DFT results

r²SCAN predicts that Cu2MnGeTe4 [I-4] has a largest atomic magnetic moment of 4.30 μB, a magnetic polarization J of 0.00 T and an E(lowest non-FM order) − E(FM) of -14 meV per magnetic atom.
r²SCAN gives Gd2Pt3AuGe4 [P-4m2] a largest atomic magnetic moment of 7.09 μB, a magnetic polarization J of 0.00 T, an abs((N_↑ − N_↓)/(N_↑ + N_↓)) at EF of 0.0 % and an E(lowest non-FM order) − E(FM) of -2 meV per magnetic atom.